Simulation summary

* cubic perovskite BaFeO3, external pressure of 3 GPa: WC density of states within about 0.2 eV of the Fermi energy 0.218 states/eV per atom, spin polarisation near the Fermi level -18.98 %, largest atomic spin magnetic moment 2.881 μ_B
* K3NaC4N4 (Fmm2): PET-OMAD-S (machine-learned potential) compression modulus 19 GPa